DFT results

PBEsol gives the solute element Ru at the (111)-oriented free surface of Cu in Fm-3m (unreconstructed vicinal (557), A-type steps, 12.4 Å terraces, Ru adatom attached to the step, one per 7.6 Å of step length) an atomic magnetic moment of ruthenium of 1.5 μB.

r2SCAN+rVV10 gives a vacuum-separated ZrO₂ (110) slab containing 8 cation planes and constructed from the cubic structure (space group Fm-3m) (uncovered surfaces) (remark: not checked against measurements; the film left that phase as it relaxed, and what it became depends on the search; the k-mesh can miss a band edge) an IP (average of both sides) of 5.53 eV, an electron affinity E_vac − E_C (avg. of both sides) of 1.83 eV and a computed energy band gap (counting any surface states) of 3.70 eV.

HSE06 predicts that Ni₃Sn₂ in Pnma (structure optimized with r2SCAN, axes chosen so that c > a > b) has a ballistic-limit conductance per cross-sectional area, current crossing the (001) plane of 0.431 ×10¹⁵ S/m², a ballistic-limit conductance per cross-sectional area, current crossing the (100) plane of 0.673 ×10¹⁵ S/m², a ballistic-limit conductance per cross-sectional area, current crossing the (010) plane of 0.505 ×10¹⁵ S/m², a ballistic-limit conductance per cross-sectional area, current crossing the (110) plane of 0.542 ×10¹⁵ S/m², a ballistic-limit conductance per cross-sectional area, current crossing the (101) plane of 0.583 ×10¹⁵ S/m² and a ballistic-limit conductance per cross-sectional area, current crossing the (011) plane of 0.478 ×10¹⁵ S/m².

r2SCAN+rVV10//rev-vdW-DF2 predicts that the reaction Ni(CH3CH(CH2)CH3)(tmeda)Cl* → Ni(CH3C(CH2)CH3)(tmeda)Cl* + H* on Al/Ni-terminated NiAl(110) (tmeda: tetramethylethylenediamine) (remark: this method puts whole depositions too far uphill) has a ΔE_rxn (species adsorbed separately) of -0.19 eV.